| Crystal | Symmetry | Functional | DOS at the Fermi level [per eV per atom] |
|---|---|---|---|
| YNiSi | Pnma | r2SCAN | 0.55 |
| Y2Mg3Ni2 | C2/m, No. 12 | r2SCAN | 0.61 |
| Mg2CuAgBi2 | Pm, No. 6 | r2SCAN | 0.15 |
| Ba5ZnIn2 | Pbam | r2SCAN | 0.56 |
| Zr2AsPS2 | Imm2 | r2SCAN | 0.17 |
| BaSc2Sb2O | P4/mmm, No. 123 | r2SCAN+rVV10 | 0.15 |
| Au4InGe | C2/m, No. 12 | r2SCAN | 0.28 |
| Y4AuBiSe2 | P2/m | r2SCAN+rVV10 | 0.49 |
| ZrSbSe4 | C2/m | r2SCAN+rVV10 | 0.35 |
| Sr3Mg4In2 | C2/m, No. 12 | r2SCAN | 0.48 |
| Ca2Rh4GaSn3 | P-4m2 | r2SCAN | 0.47 |
| Y3Cu3Zn | C2/m, No. 12 | r2SCAN | 0.85 |
| MgIn | C2/m, No. 12 | r2SCAN | 0.37 |
| Y2Au3Ga5 | P-4m2, No. 115 | r2SCAN | 0.34 |
| ThGaAl | P-6m2, No. 187 | r2SCAN | 0.18 |
| Ca2Yb(BO3)2 | C2/m, No. 12 | r2SCAN | 0.18 |